{"compound": "Mg14GaSn", "space_group": "Amm2", "system": "neutral H interstitial, 32-atom cell, from the pure elements", "method": "LAK", "remark": "doubtful: it includes the strain energy of another functional's geometry", "E_form [eV]": 0.43}
{"compound": "Co4Ni3Ag", "space_group": "P2/m", "system": "neutral Ni_Ag center, 32-atom simulation cell, with respect to the elemental phases", "method": "r2SCAN+rVV10", "E_form [eV]": -1.24}
{"compound": "Sc2ZrCo3", "space_group": "P-3m1", "system": "neutral Co_Zr center, 36-atom simulation cell, with respect to the elemental phases", "method": "r2SCAN", "E_form [eV]": 1.69}
{"compound": "La2Y3ScTe6", "space_group": "P-1", "system": "neutral Sc_Y center (site 2 of 2), 36-atom simulation cell, with respect to the elemental phases", "method": "r2SCAN+SOC", "remark": "doubtful: it includes the strain energy of another functional's geometry", "E_form [eV]": 0.59}
{"compound": "Mg2Cu", "space_group": "Fddd", "system": "neutral Cu_Mg center (site 2 of 2), 36-atom simulation cell, Cu-rich chemical potentials", "method": "mBEEF", "remark": "doubtful: it includes the strain energy of another functional's geometry", "E_form [eV]": 0.14}
{"compound": "NbWS3Se", "system": "neutral Se-on-S antisite (site 2 of 3) in a sheet, 36-atom cell, from the pure elements", "method": "rev-vdW-DF2", "remark": "doubtful: it includes the strain energy of another functional's geometry", "E_form [eV]": 0.67}
{"compound": "Au12AgZn3", "space_group": "P4/mmm", "system": "neutral V_Au center (site 4 of 5), 32-atom simulation cell, with respect to the elemental phases", "method": "HSE06", "remark": "doubtful: it includes the strain energy of another functional's geometry", "E_form [eV]": 0.60}
{"compound": "Mg2MnIr5B2", "space_group": "P4/mbm", "system": "neutral Mn_Mg center, 40-atom simulation cell, with respect to the elemental phases", "method": "PET-OMat-S (machine-learned potential)", "remark": "not the ground state", "E_form [eV]": 1.10}
{"compound": "LaIrSb", "space_group": "P31m", "system": "neutral Sb_Ir center (next to 6 La and 3 Sb), 27-atom simulation cell, with respect to the elemental phases", "method": "optB88-vdW", "remark": "doubtful: it includes the strain energy of another functional's geometry", "E_form [eV]": 1.72}
{"compound": "Ga3Al2PAs4", "space_group": "P1", "system": "neutral Al_As center (site 4 of 4), 30-atom simulation cell, with respect to the elemental phases", "method": "PET-OMat-S+D3(BJ) (machine-learned potential)", "E_form [eV]": 2.54}
{"compound": "BaSrGeO4", "space_group": "P21/m", "system": "neutral V_O center (site 3 of 3), 28-atom simulation cell, with respect to the elemental phases", "method": "PBEsol", "E_form [eV]": 3.98}
{"compound": "NiCu5In2", "space_group": "P4/mmm", "system": "neutral In vacancy (next to 12 Cu), 32-atom cell, from the pure elements", "method": "r2SCAN+rVV10", "E_form [eV]": 1.64}
{"compound": "Zr3S4Te2", "space_group": "P3m1", "system": "neutral V_Zr center (site 2 of 3), 36-atom simulation cell, with respect to the elemental phases", "method": "HSE06+D3(BJ)", "remark": "doubtful: it includes the strain energy of another functional's geometry", "E_form [eV]": 5.59}
{"compound": "cadmium sulfide", "space_group": "R3m", "system": "neutral V_S center (site 5 of 5), 40-atom simulation cell, S-rich chemical potentials", "method": "LDA", "remark": "doubtful: it includes the strain energy of another functional's geometry", "E_form [eV]": 3.64}
{"compound": "Hf4S5Te3", "space_group": "Pm", "system": "neutral V_Hf center (site 4 of 4), 24-atom simulation cell, with respect to the elemental phases", "method": "r2SCAN+D3(BJ)", "E_form [eV]": 5.28}
{"compound": "TaPd7", "space_group": "C2/m", "system": "neutral Pd vacancy (next to 8 Pd and 4 Ta), 32-atom cell, Pd-rich", "method": "r2SCAN+SOC", "remark": "doubtful: it includes the strain energy of another functional's geometry", "E_form [eV]": 1.70}
{"compound": "Cd4SnS5", "space_group": "I4/mmm", "system": "neutral V_Cd center (site 2 of 2), 50-atom simulation cell, with respect to the elemental phases", "method": "PET-OMat-S (machine-learned potential)", "E_form [eV]": 0.89}
{"compound": "PdAuAg4", "space_group": "C2/m", "system": "neutral V_Ag center (next to 7 Ag, 2 Au and 3 Pd), 36-atom simulation cell, with respect to the elemental phases", "method": "LDA", "remark": "doubtful: it includes the strain energy of another functional's geometry", "E_form [eV]": 1.60}
{"compound": "YCu6Ge2", "space_group": "P4/mmm", "system": "neutral Y vacancy, 36-atom cell, from the pure elements", "method": "HSE06", "remark": "doubtful: it includes the strain energy of another functional's geometry", "E_form [eV]": 4.16}
{"compound": "ZrRu2Sn", "space_group": "P4/mmm", "system": "neutral Zr_Ru center, 32-atom simulation cell, with respect to the elemental phases", "method": "r2SCAN+rVV10", "E_form [eV]": 2.13}
{"compound": "MgIr3", "space_group": "I4/mmm", "system": "neutral V_Mg center, 32-atom simulation cell, Ir-rich chemical potentials", "method": "r2SCAN+SOC", "remark": "doubtful: it includes the strain energy of another functional's geometry", "E_form [eV]": 1.92}
{"compound": "TiP2S6", "space_group": "R3", "system": "neutral S vacancy (site 1 of 2), 36-atom cell, from the pure elements", "method": "r2SCAN+D3(BJ)-ATM", "E_form [eV]": 1.57}
{"compound": "In5Al3As8", "space_group": "Pm", "system": "neutral V_In center (site 2 of 5), 32-atom simulation cell, with respect to the elemental phases", "method": "MS-B86bl", "remark": "doubtful: it includes the strain energy of another functional's geometry", "E_form [eV]": 3.12}
{"compound": "potassium hexachloroniobate(IV)", "space_group": "P-3m1", "system": "neutral Nb_i center, 27-atom simulation cell, with respect to the elemental phases", "method": "optB88-vdW", "remark": "doubtful: it includes the strain energy of another functional's geometry", "E_form [eV]": 0.43}